[r2SCAN] tetragonal Nb2CrB2 (P4/mbm): ΔHf = -0.7 eV/atom
[the RPA on two polymorphs (on r²SCAN's orbitals)] GeAs2-type SiP2: E_RPA − E_RPA(other polymorph) = 7 meV per atom
[r2SCAN] monoclinic Rb2Mg3H8 (110) surface (C2/m): surface energy γ = 0.2 J/m^2
[diffusion Monte Carlo on cohesion (with LDA's fixed nodes, against r²SCAN)] SrCaMgP2 (Cmc21): cohesive energy correction ΔE_coh from diffusion quantum Monte Carlo = -0.17 eV/atom